Computed values

Calculations on the gas-phase dissociation BH(iPr)2⁺ → BH(iPr)⁺ (rearranged) + iPr with ωB97M-V//ωB97X-D3(BJ) (remark: not checked against measurements) yield a 0 K dissociation energy of 1.62 eV. Calculations on the gas-phase dissociation SnCl3(hfac)⁻ → SnCl2(hfac)⁻ + Cl (hfac: hexafluoroacetylacetonato) with ωB97M-V//ωB97X-D3(BJ) (remark: not checked against measurements) yield a 0 K dissociation energy of 2.01 eV. With ωB97M-V//ωB97X-D3(BJ), we obtain for the gas-phase dissociation AlCl2(iPr-amd)⁻ → AlCl2 + iPr-amd⁻ (iPr-amd: N,N'-diisopropylacetamidinato) (remark: not checked against measurements; the ion is at best metastable; a dipole-bound anion wouldn't show in this basis) a 0 K dissociation energy of 3.56 eV. Calculations on the gas-phase dissociation Se(OH)(OtBu)⁻ → Se(OtBu)⁻ + OH with ωB97M-V//ωB97X-D3(BJ) (remark: not checked against measurements) yield a 0 K dissociation energy of 1.76 eV. With ωB97M-V//ωB97X-D3(BJ), we obtain for the gas-phase dissociation HfEt(NMe2)2⁺ (rearranged) → HfEt(NMe2) + NMe2⁺ (rearranged) (remark: not checked against measurements; the spin-orbit correction may lower a closed shell slightly too much) a 0 K dissociation energy of 4.26 eV. Calculations on the gas-phase dissociation MnCp(CO)2(PF3)⁺ → Mn(CO)2(PF3) + Cp⁺ with ωB97M-V//ωB97X-D3(BJ) (remark: not checked against measurements; the double hybrid and the other functionals disagree) yield a 0 K dissociation energy of 5.68 eV. With ωB97M-V//ωB97X-D3(BJ), we obtain for the gas-phase dissociation Zr(NMe2)3(OSiH3)⁻ → Zr(NMe2)3 + SiH3O⁻ (remark: not checked against measurements; the ion is at best metastable) a 0 K dissociation energy of 2.39 eV. Calculations on the gas-phase dissociation MoF5(hmds)⁺ → MoF5 + hmds⁺ (rearranged) (hmds: bis(trimethylsilyl)amido) with ωB97M-V//ωB97X-D3(BJ) (remark: not checked against measurements; the ion is at best metastable) yield a 0 K dissociation energy of -1.54 eV. Calculations on the gas-phase dissociation LaH(OEt)2⁺ (rearranged) → La(OEt)2 + H⁺ with ωB97M-V//ωB97X-D3(BJ) (remark: not checked against measurements) yield a 0 K dissociation energy of 9.49 eV. With ωB97M-V//ωB97X-D3(BJ), we obtain for the gas-phase unimolecular decomposition of the Cr(CO)₄(OH₂) cation to the Cr(CO)₄ cation and neutral H₂O (remark: not checked against measurements; far from the other functionals; the double hybrid and the other functionals disagree; a ground state's spin is unsure) a 0 K dissociation energy of 0.74 eV. With ωB97M-V//ωB97X-D3(BJ), we obtain for the fragmentation of gas-phase Mn(CF₃)(CO)₄⁺ to CF₃⁺ and neutral Mn(CO)₄ (remark: not checked against measurements; far from the other functionals; a ground state's spin is unsure) a 0 K dissociation energy of 3.68 eV. With ωB97M-V//ωB97X-D3(BJ), we obtain for the gas-phase dissociation WCl5(OSiMe3)⁻ → WCl5⁻ + OSiMe3 (remark: not checked against measurements; far from the other functionals) a 0 K dissociation energy of 3.82 eV. With ωB97M-V//ωB97X-D3(BJ), we obtain for the gas-phase dissociation CrO2(OH)(OtBu)⁻ → CrO2(OH)⁻ + OtBu (remark: not checked against measurements; the double hybrid and the other functionals disagree) a 0 K dissociation energy of 3.05 eV. With ωB97M-V//ωB97X-D3(BJ), we obtain for the gas-phase dissociation V(vinyl)4⁻ → V(vinyl)3⁻ (rearranged) + C2H3 (remark: not checked against measurements) a 0 K dissociation energy of 3.10 eV. With ωB97M-V//ωB97X-D3(BJ), we obtain for the gas-phase dissociation Zr(OMe)3(SMe)⁺ → Zr(OMe)3 + SMe⁺ (rearranged) (remark: not checked against measurements) a 0 K dissociation energy of 3.58 eV. Calculations on the gas-phase dissociation TeH(OtBu)⁺ → Te(OtBu)⁺ + H with ωB97M-V//ωB97X-D3(BJ) (remark: not checked against measurements; the ion is at best metastable) yield a 0 K dissociation energy of 2.56 eV.